When Ba$_3$In$_2$O$_6$ (I4/mmm) (-0.8% equibiaxial strain in (001)) is calculated with PBEsol, the median energy of the optical transitions is 7.263 eV, the energy relative to the unstrained cell is 1.597 meV/atom and the mean in-plane stress, positive in tension is -1.696 GPa.

When CuAlF$_6$ (P3) is calculated with r2SCAN, the density is 3.927 g/cm³, the mean distance to the nearest neighbour is 1.822 Å, the lattice constant a is 4.837 Å and the lattice constant c is 12.80 Å.

We ran HSE06+D3(BJ) on C$_{18}$H$_{12}$ClN$_3$O$_3$ (P$\bar{1}$) (2 GPa) (remark: doubtful: the cell isn't fully relaxed) and found that its computed smallest direct gap is 3.013 eV.

When ordered Ti$_2$Sn$_{0.5}$Si$_{0.5}$C (P$\bar{6}$m2) is calculated with r2SCAN, the formation energy is -0.86 eV per atom.